First-principles data

r2SCAN+rVV10 gives ordered CuTe0.25S0.75 [Pmn2_1] a net spin moment of 0.00 Bohr magnetons per atom.
r2SCAN+U predicts that NiCu2O4 [C2/c] has a maximum local magnetic moment of 1.68 μB, a saturation magnetization of 0.00 T and an energy of the lowest non-ferromagnetic order relative to the ferromagnetic state of -12 meV per magnetic atom.